Calculated properties

Compound	Symmetry	System	Theory	Remark	Magnetization M [μB per atom]
Sc2TaNbGe2	-	(001) surface slab, t ≈ 15 Å, outermost Sc atoms replaced with Ti	HSE06 hybrid DFT	-	0.4
orthorhombic ZrMnGe	Pnma, orthorhombic	-	r2SCAN meta-GGA	-	1.0
rosiaite-type MnSb2O6	-	(11-20) face, 5.2 Å thick	HSE12s	doubtful: the cell's symmetry or starting geometry may have kept it from a lower structure	0.3
Mn2FeCo	-	(11-20) surface slab, t ≈ 7 Å, outermost Mn atoms replaced with Ni	DFT (PBEsol)	doubtful	0.8
MnGa2O4	C2/m	-	r2SCAN+rVV10	not the ground state	0.7
cubic Mn2FeAs	F-43m, cubic	(110) face, 8.0 Å thick	r2SCAN meta-GGA	-	2.0
tetragonal TbCuSb2	P4/nmm, tetragonal	(100) face, 4.3 Å thick	DFT (PBEsol)	-	1.4
orthorhombic CsKNiCl5	Imm2, orthorhombic	-	PBEsol+SOC	-	0.1